- orthorhombic VCo₅Pt₂ (Pmmm): r²SCAN maximum atomic magnetic moment μ_max 2.05 μB, magnetization 1.12 T, abs(P(E_F)) 56 %, energy of the lowest non-ferromagnetic order relative to the ferromagnetic state 4 meV per magnetic atom
- cubic Sc₂IrCu (Fm-3m): r²SCAN mean atomic volume 16.7 Å³/atom
- K4V2O7 (C2/m): r2SCAN+U calculated band-gap energy 3.86 eV
- monoclinic SiPH₆I (Cm): r2SCAN+D4 mean atomic volume 16.6 Å³/atom